DFT results

Calculations on Sr6PdAu5 (Cmmm) with r²SCAN yield a real part ε_1 of the complex permittivity for 633 nm light of -1.8 and an ε″(633 nm) of 9.6.
Calculations on Nb2LiO5 (#63) with r²SCAN yield a real part ε_1 of the complex permittivity for 633 nm light of 1.1 and an ε″(633 nm) of 0.46.
With r²SCAN, we obtain for TaTi2Ge6 (#21) a real part ε_1 of the complex permittivity for 633 nm light of 9.1 and an ε″(633 nm) of 28.
Calculations on Rh6SrGe3Si (#187) with r²SCAN yield a real part ε_1 of the complex permittivity for 633 nm light of 1.6 and an ε″(633 nm) of 23.
Calculations on Pd6Mn2B (#123) with r²SCAN yield a real part ε_1 of the complex permittivity for 633 nm light of -8.2 and an ε″(633 nm) of 29.
With r²SCAN, we obtain for Hf2N (#136) a real part ε_1 of the complex permittivity for 633 nm light of 2.2 and an ε″(633 nm) of 13.
Calculations on Al5Y4Ca (#123) with r²SCAN yield a real part ε_1 of the complex permittivity for 633 nm light of -1.3 and an ε″(633 nm) of 29.
Calculations on BiSn4Te2Se (P2/m) with r2SCAN+rVV10 yield a real part ε_1 of the complex permittivity for 633 nm light of -24 and an ε″(633 nm) of 38.
With r²SCAN, we obtain for Zn2Ni (#63) a real part ε_1 of the complex permittivity for 633 nm light of -5.1 and an ε″(633 nm) of 14.
With r²SCAN, we obtain for Co4Fe (#139) a real part ε_1 of the complex permittivity for 633 nm light of -0.86 and an ε″(633 nm) of 13.
With r²SCAN, we obtain for Mg6Pd10Ag (P-31m) a real part ε_1 of the complex permittivity for 633 nm light of -7.8 and an ε″(633 nm) of 15.
With r²SCAN, we obtain for Ti6C3ON2 (#12) a real part ε_1 of the complex permittivity for 633 nm light of 0.03 and an ε″(633 nm) of 6.4.